Simulation summary

crystal; symmetry; case; functional; result; lab value
cubic Mg3ZnS4; No. 215; Li substituting for Mg; the study of a defect (r2SCAN, against HSE06's band edges, with one trapped carrier's self-interaction removed); dopant's formation energy in mid-gap 0.19 eV; -
K2Ba2MgHf2O5F6; P4/nmm; (001) surface, against: CdTe; HSE06, as a correction to r2SCAN+rVV10; "ionisation energy by HSE06 4.75 eV; electron affinity by HSE06 -0.46 eV"; -
monoclinic BiSn5Se6; No. 12; -; rev-vdW-DF2; "density 6.39 g/cm³; states at Fermi level 0.332 per eV per atom"; -
trigonal Dy3CdO2(BH4)2Br3F2; No. 143; -; r2SCAN+rVV10; "density 5.62 g/cm³; energy above competing phases 63 meV/atom"; -
NaZn3InTe5; P213; -; HSE06; theoretical least direct gap 1.76 eV; -
tetragonal ZnVOF5(110) surface; No. 107; -; HSE06, as a correction to r2SCAN+rVV10; "ionisation energy by HSE06 10.42 eV; electron affinity by HSE06 at the most stable face 5.99 eV"; -
orthorhombic SrSnGe; No. 62; -; r2SCAN+rVV10; "shear modulus 17 GPa; Young's modulus 43 GPa"; -
monoclinic Nb22Se5S6; No. 12; -; r2SCAN+rVV10; net moment 0.0 μB per atom; -
monoclinic CdAl2SiP4; No. 7; -; r2SCAN; "density 3.16 g/cm³; energy above competing phases 22 meV/atom; cohesive energy 3.80 eV/atom"; -
orthorhombic HfMnSi(101) surface; No. 62; -; r2SCAN; work function 3.8 eV; -
hexagonal HfFe2Be3; No. 191; -; r2SCAN; "shear modulus 83 GPa; Young's modulus 208 GPa"; -
CdTiO3; Pna21; -; r2SCAN; "shear modulus 81 GPa; Young's modulus 209 GPa"; CdTiO3 (perovskite, Pnma): shear modulus = 98 GPa (isotropic aggregate value)